- CsPbVS4 [I222]: GGA-PBE mass density 3.28 g/cm^3, energy relative to competing phases 5 meV atom⁻¹, E_coh per atom 3.92 eV per atom
- Cs4Pb9 [I4mm]: GGA-PBE mass density 6.16 g/cm^3, energy relative to competing phases 21 meV atom⁻¹, E_coh per atom 2.45 eV per atom
- BaCdSi [I41md]: r²SCAN mass density 5.18 g/cm^3, energy relative to competing phases 67 meV atom⁻¹, E_coh per atom 2.97 eV per atom, DOS at the Fermi level 0.33 per eV per atom
- Ca3PbSe4 [P4/mmm]: vdW-DF-cx mass density 5.04 g/cm^3, energy relative to competing phases 14 meV atom⁻¹
- Pb2CdUO6 [P21/c]: r²SCAN mass density 9.28 g/cm^3, energy relative to competing phases 20 meV atom⁻¹, E_coh per atom 5.01 eV per atom
- NaBa2O [Cmme]: GGA-PBE mass density 2.92 g/cm^3, E_coh per atom 3.32 eV per atom, DOS at the Fermi level 0.52 per eV per atom
- BaCaTiO4 [Cmcm]: r²SCAN mass density 4.26 g/cm^3, energy relative to competing phases 51 meV atom⁻¹, E_coh per atom 6.18 eV per atom
- K8I7 [Fm-3m]: r2SCAN+rVV10 mass density 2.91 g/cm^3, energy relative to competing phases 29 meV atom⁻¹, E_coh per atom 2.72 eV per atom
- RbKCrO4 [P3m1]: r²SCAN mass density 3.13 g/cm^3, energy relative to competing phases 20 meV atom⁻¹, E_coh per atom 4.48 eV per atom
- β-cristobalite SiO2 [I-42d]: GGA-PBE mass density 2.14 g/cm^3, energy relative to competing phases -340 meV atom⁻¹, E_coh per atom 6.39 eV per atom; vs expt.: SiO2 (phase not stated): cohesive energy 6.43 eV per atom (heats of formation); SiO2 (α): density 2.6 g/cm³
- Li3TaO4 [Pmn21]: r²SCAN mass density 4.94 g/cm^3, energy relative to competing phases 42 meV atom⁻¹, E_coh per atom 5.67 eV per atom
- Cs3(OH)3·2H2O [Pm]: r2SCAN+rVV10 mass density 3.93 g/cm^3, energy relative to competing phases 13 meV atom⁻¹, E_coh per atom 3.55 eV per atom